Computed values

Within ωB97M-V//ωB97X-D3(BJ), the gas-phase dissociation Rh(Me-amd)(CO)2⁻ → Rh(CO)2⁻ + Me-amd (Me-amd: N,N'-dimethylacetamidinato) (remark: not checked against measurements) is found to have a dissociation energy D_0 of 2.24 eV.

Within ωB97M-V//ωB97X-D3(BJ), the gas-phase dissociation Mo(CO)(NH3)⁺ → Mo(NH3) + CO⁺ (remark: not checked against measurements; a ground state's spin is unsure) is found to have a dissociation energy D_0 of 10.16 eV.

the gas-phase dissociation GeCl3(NEtMe)⁻ → GeCl2(NEtMe) + Cl⁻ was studied in ωB97M-V//ωB97X-D3(BJ) (remark: not checked against measurements), where its dissociation energy D_0 equals 1.59 eV.

the gas-phase dissociation AuMe2⁻ → AuMe + CH3⁻ was studied in ωB97M-V//ωB97X-D3(BJ) (remark: not checked against measurements), where its dissociation energy D_0 equals 3.75 eV.

Within ωB97M-V//ωB97X-D3(BJ), the gas-phase dissociation MoMe(CO)3⁻ → MoMe(CO)2⁻ + CO (remark: not checked against measurements; unsure, as CCSD(T) disagrees; a ground state's spin is unsure) is found to have a dissociation energy D_0 of 2.67 eV.

Within ωB97M-V//ωB97X-D3(BJ), SF4⁺ formation from gaseous SF5⁺ by neutral loss of F (remark: not checked against measurements) is found to have a dissociation energy D_0 of 3.72 eV.

the gas-phase dissociation Ge(OH)(OtBu)⁻ → Ge(OtBu)⁻ + OH was studied in ωB97M-V//ωB97X-D3(BJ) (remark: not checked against measurements), where its dissociation energy D_0 equals 4.02 eV.

Within ωB97M-V//ωB97X-D3(BJ), MoBr3⁺ formation from gaseous MoBr4⁺ by neutral loss of Br (remark: not checked against measurements) is found to have a dissociation energy D_0 of 2.85 eV.

Within ωB97M-V//ωB97X-D3(BJ), the gas-phase dissociation N2F2⁺ → NF⁺ + NF (parent molecule: difluorodiazene) (remark: not checked against measurements) is found to have a dissociation energy D_0 of 3.52 eV.

the gas-phase dissociation MgFCl⁺ → MgF⁺ + Cl was studied in ωB97M-V//ωB97X-D3(BJ) (remark: not checked against measurements), where its dissociation energy D_0 equals 1.05 eV.

the gas-phase dissociation SiH(NH2)2⁻ → Si(NH2)2 + H⁻ was studied in ωB97M-V//ωB97X-D3(BJ) (remark: not checked against measurements), where its dissociation energy D_0 equals 1.67 eV.

Within ωB97M-V//ωB97X-D3(BJ), IrHF⁺ formation from gaseous IrHF2⁺ by neutral loss of F (remark: not checked against measurements) is found to have a dissociation energy D_0 of 3.65 eV.